Calculated properties

compound; symmetry; system; method; remark; formation energy [eV]
trigonal Li2SrSe2; P-3m1; neutral interstitial Sr (Sr(i)), 30-atom simulation cell, with respect to the elemental phases; MS2; doubtful: it includes the strain energy of another functional's geometry; 2.94
Y4Rh3Pd; P4/mmm; neutral Rh vacancy (site 1 of 3), 32-atom cell, from the pure elements; optB88-vdW; doubtful: it includes the strain energy of another functional's geometry; 1.74
tetragonal ordered Sn0.5Ge0.5Se2; P-42c; neutral Se monovacancy (V(Se)), 24-atom simulation cell, with respect to the elemental phases; SevenNet-0+D3(BJ) (machine-learned potential); doubtful: it relaxed to a cell whose proportions differ from the given one's by over 8%; 1.03
hexagonal VNiP; P-62m; neutral Ni monovacancy (v(Ni)), 27-atom simulation cell, with respect to the elemental phases; SCAN+rVV10; doubtful: it includes the strain energy of another functional's geometry; 1.33
tetragonal Ba2CuGa3Ge4; P-4m2; neutral H interstitial (H(i)), 30-atom simulation cell, with respect to the elemental phases; r2SCAN meta-GGA; -; 0.17
tetragonal ScPdNi2; P4/mmm; neutral Ni monovacancy (V(Ni)), 32-atom simulation cell, with respect to the elemental phases; MACE-MPA-0 (machine-learned potential); -; 1.13
monoclinic HfTeSe4; C2/m; neutral Te monovacancy (V(Te)), 36-atom simulation cell, with respect to the elemental phases; vdW-DF3-opt1; doubtful: it includes the strain energy of another functional's geometry; 1.39
cubic K2LaRuO6; Fm-3m; neutral K monovacancy (V(K)), 30-atom simulation cell, with respect to the elemental phases; optB86b-vdW; doubtful: it includes the strain energy of another functional's geometry; 4.13
TaSSe; -; neutral S monovacancy (V(S)) in a sheet, 36-atom simulation cell, with respect to the elemental phases; GGA-PBEsol; doubtful; 2.40
rhombohedral TiSn3S6Se2; R-3m; neutral Li interstitial (Li(i)), 24-atom simulation cell, with respect to the elemental phases; GGA-PBEsol; -; -2.45
tetragonal Mg2Rh; I4/mmm; neutral Rh monovacancy (V(Rh)), Mg-rich environment, 27 atoms per supercell; HSE06 hybrid DFT; doubtful: it includes the strain energy of another functional's geometry; 0.54
rhombohedral AuCoO2; R-3m; neutral O monovacancy (V(O)), 28-atom simulation cell, with respect to the elemental phases; HSE06 hybrid DFT; doubtful: it includes the strain energy of another functional's geometry; 3.11
Zr2TiRh3; Immm; neutral Zr interstitial, 36-atom cell, from the pure elements; SevenNet-l3i5 (machine-learned potential); -; 2.96
CdZn2SeTe2; C222; neutral Se-on-Te antisite, 24-atom cell, from the pure elements; r2SCAN meta-GGA; -; -0.45
orthorhombic TiRuSi; Pnma; neutral Li interstitial (Li(i)), 24-atom simulation cell, with respect to the elemental phases; rMS-RPBEl; doubtful: it includes the strain energy of another functional's geometry; 2.57
rhombohedral Zn2Cr3AlSe8; R-3m; neutral interstitial Cr (Cr(i)), 28-atom simulation cell, with respect to the elemental phases; r2SCAN meta-GGA; -; 1.53
monoclinic MgCdZnS3; Cm; neutral S monovacancy (V(S)) (next to 1 Cd, 2 Mg and 1 Zn), 36-atom simulation cell, with respect to the elemental phases; r²SCAN+rVV10; -; 3.98
tetragonal MgZn5O6; P-4m2; neutral interstitial O (O(i)), 48-atom simulation cell, with respect to the elemental phases; vdW-DF2; doubtful: it includes the strain energy of another functional's geometry; 2.38
tetragonal Ti3PtO; I4/mcm; neutral O monovacancy (V(O)), 40-atom simulation cell, with respect to the elemental phases; SevenNet-l3i5 (machine-learned potential); -; 4.08
tetragonal Pt3AuZn2; P4/mmm; neutral Pt monovacancy (V(Pt)) (next to 4 Au, 4 Pt and 4 Zn), 24-atom simulation cell, with respect to the elemental phases; r²SCAN+rVV10; -; 0.96
tetragonal Zr2TiAu; P4/mmm; neutral Ti monovacancy (V(Ti)), 32-atom simulation cell, with respect to the elemental phases; r2SCAN meta-GGA; -; 2.64
Ta3CSe3; -; neutral C monovacancy (V(C)) in a sheet, 28-atom simulation cell, with respect to the elemental phases; r²SCAN+D3(BJ); -; 2.39
Hf2RuAl3; R-3m; neutral Hf vacancy, 24-atom cell, from the pure elements; r2SCAN meta-GGA; -; 3.08
orthorhombic Y2FeIrGa4; Amm2; neutral Ir-on-Y antisite (Ir(Y)) (next to 2 Fe, 10 Ga, 3 Ir and 2 Y), 32-atom simulation cell, with respect to the elemental phases; r2SCAN meta-GGA; not the ground state; 2.92